| Formula | Space group | Theory | Result |
|---|---|---|---|
| Pt$_{5}$NiCo$_{4}$ | P4/mmm, #123 | r2SCAN meta-GGA | sizes of spin moments (with spin-orbit coupling, Co) 2.19 μB; sizes of spin moments (with spin-orbit coupling, Ni) 0.92 μB; sizes of spin moments (with spin-orbit coupling, Pt) 0.39 μB; net spin moment (with spin-orbit coupling) 10.98 μB per formula unit |
| UCdLi$_{2}$Cl$_{8}$ | P2/m, #10 | r2SCAN+U | sizes of spin moments (with spin-orbit coupling, U) 1.76 μB; net spin moment (with spin-orbit coupling) 1.90 μB per formula unit |
| HgPuP$_{2}$O$_{8}$ | C2/m, #12 | r2SCAN meta-GGA | sizes of spin moments (with spin-orbit coupling, Pu) 3.36 μB; net spin moment (with spin-orbit coupling) 3.83 μB per formula unit |
| Np$_{2}$CaBa$_{3}$O$_{9}$ | C2/m, #12 | r2SCAN meta-GGA | sizes of spin moments (with spin-orbit coupling, Np) 1.63 μB |
| OsCd$_{2}$NaO$_{6}$ | P2$_{1}$/c, #14 | r2SCAN meta-GGA | sizes of spin moments (with spin-orbit coupling, Os) 0.33 μB |
| PuCdRbS$_{3}$ | P2$_{1}$/m, #11 | r2SCAN+rVV10 | sizes of spin moments (with spin-orbit coupling, Pu) 4.52 μB; net spin moment (with spin-orbit coupling) 4.85 μB per formula unit |
| WPa$_{2}$NaO$_{8}$ | Cmmm, #65 | r2SCAN meta-GGA | sizes of spin moments (with spin-orbit coupling, W) 0.32 μB; net spin moment (with spin-orbit coupling) 0.89 μB per formula unit |
| PuPbTl$_{2}$S$_{4}$ | P2/m, #10 | r2SCAN+rVV10 | sizes of spin moments (with spin-orbit coupling, Pu) 3.89 μB |
| CrBa$_{3}$Sb$_{2}$O$_{9}$ | P$\bar{3}$m1, #164 | r2SCAN+U | sizes of spin moments (with spin-orbit coupling, Cr) 2.71 μB; net spin moment (with spin-orbit coupling) 3.54 μB per formula unit |
| IrCo$_{8}$ | I4/mmm, #139 | r2SCAN meta-GGA | sizes of spin moments (with spin-orbit coupling, Co) 1.99 μB; sizes of spin moments (with spin-orbit coupling, Ir) 0.81 μB; net spin moment (with spin-orbit coupling) 15.86 μB per formula unit |
| Al$_{3}$U | Pm$\bar{3}$m, #221 | r2SCAN meta-GGA | sizes of spin moments (with spin-orbit coupling, U) 2.17 μB |
| HfPuSr$_{2}$O$_{6}$ | C2/m, #12 | r2SCAN+U | sizes of spin moments (with spin-orbit coupling, Pu) 3.38 μB; net spin moment (with spin-orbit coupling) 3.84 μB per formula unit |
| LaAmI4 | C2/c | r2SCAN+rVV10 | sizes of spin moments (with spin-orbit coupling, Am) 6.59 μB |
| Mn$_{2}$TlLiBr$_{6}$ | C2/c, #15 | r2SCAN+U+rVV10 | sizes of spin moments (with spin-orbit coupling, Mn) 4.41 μB |
| FeIr4Al3 | P4/mmm | r2SCAN meta-GGA | sizes of spin moments (with spin-orbit coupling, Fe) 3.41 μB; sizes of spin moments (with spin-orbit coupling, Ir) 0.28 μB; net spin moment (with spin-orbit coupling) 4.52 μB per formula unit |
| U6ON5 | C2/m | r2SCAN meta-GGA | sizes of spin moments (with spin-orbit coupling, U) 1.43 μB |
| Pu$_{2}$CrSrN$_{4}$ | Cmcm, #63 | r2SCAN meta-GGA | sizes of spin moments (with spin-orbit coupling, Cr) 1.98 μB; sizes of spin moments (with spin-orbit coupling, Pu) 3.88 μB; sizes of spin moments (with spin-orbit coupling, N) 0.18 μB; net spin moment (with spin-orbit coupling) 11.67 μB per formula unit |
| La$_{4}$Sb$_{2}$N | I4/mmm, #139 | r2SCAN+rVV10 | sizes of spin moments (with spin-orbit coupling, La) 0.12 μB; net spin moment (with spin-orbit coupling) 1.70 μB per formula unit |
| TiCoI$_{6}$ | C2/m, #12 | r2SCAN+U+rVV10 | sizes of spin moments (with spin-orbit coupling, Co) 2.58 μB |
| monoclinic double perovskite CrSr$_{2}$SbO$_{6}$ | C2/m, #12 | r2SCAN+U | sizes of spin moments (with spin-orbit coupling, Cr) 2.43 μB |
| K3Np3SnS8 | R-3m | r2SCAN+rVV10 | sizes of spin moments (with spin-orbit coupling, Np) 3.30 μB; net spin moment (with spin-orbit coupling) 10.73 μB per formula unit |
| MnCuFr$_{2}$Cl$_{6}$ | I4/mmm, #139 | r2SCAN+U+rVV10 | sizes of spin moments (with spin-orbit coupling, Cu) 0.50 μB; sizes of spin moments (with spin-orbit coupling, Mn) 4.30 μB; net spin moment (with spin-orbit coupling) 4.00 μB per formula unit |
| IrNiPu | Imma, #74 | r2SCAN meta-GGA | sizes of spin moments (with spin-orbit coupling, Pu) 4.54 μB; sizes of spin moments (with spin-orbit coupling, Ni) 0.34 μB; sizes of spin moments (with spin-orbit coupling, Ir) 0.28 μB; net spin moment (with spin-orbit coupling) 4.44 μB per formula unit |
| EuPbF$_{7}$ | P2$_{1}$, #4 | r2SCAN meta-GGA | sizes of spin moments (with spin-orbit coupling, Eu) 5.83 μB; net spin moment (with spin-orbit coupling) 5.98 μB per formula unit |